First-principles data

formula; space group; system; functional; remark; result
monoclinic ZrO2; P21/c; N on O's site next to Nb on Zr's site, charge +1, spin 1/2, on the O site with 3 Zr at a mean 2.09 Å, about C1 symmetry, nucleus: Nb with 6 O at 1.91 to 2.23 Å and 1 N at 2.02 Å, part of the defect, 2.02 Å from the atom with the most spin; hybrid DFT (HSE06); this charge is never the stable one; "net spin on the atom (in its Voronoi cell) -0.023 electrons; net s spin on the atom (in its PAW sphere) -0.002 electrons; net p spin on the atom (in its PAW sphere) -0.001 electrons; net d spin on the atom (in its PAW sphere) -0.028 electrons"
Pd_n cluster (n = 2) adsorbed on a 1T-phase PtSe₂ monolayer; -; most stable structure located, not reacted with the substrate; r2SCAN+rVV10; "this method missed its lab check; rests on an intact structure that is metastable against reacting with the surface"; "binding energy per atom against isolated adatoms (positive if bound) 0.11 eV; energy to detach one atom as an isolated adatom 0.22 eV; binding energy per atom against free atoms (positive if bound) 2.82 eV"
α-quartz SiO₂(0001), geminal silanol density 9.7 nm⁻²; -; band of the symmetric Si-O stretch of OH bonded to Si (2 modes per cell) at the reacting site before the step O-H* + HfCl4 → O-HfCl3* + HCl, supercell cross-section 1.4 nm²; r2SCAN+rVV10; "not checked against measurements; less sure, as it couples to atoms that were held"; infrared intensity (per cell, field normal to the surface) 130 km/mol
RhCl(PF₃)₂* dissociation into RhCl(PF₃)* and PF₃* on O-precovered Rh(211) (7.9 O/nm²); -; cell cross-section 1.78 nm^2; harmonic transition-state theory on optB88-vdW//rev-vdW-DF2; "the same calculation in rev-vdW-DF2 missed its lab check on clean surfaces' barriers; the surface itself rearranges; the layer rearranges into a higher form than its reference, and a lower one may exist; it may split as it lands; the barrier may be far too high, as the path may not begin at the reactant's lowest pose; may be too fast, as any rise to the separated fragments isn't counted"; "log10 of the forward rate constant in s⁻¹ (200 °C) 7.5; log10 of the forward rate constant in s⁻¹ (300 °C) 8.3; log10 of the forward rate constant in s⁻¹ (400 °C) 8.9"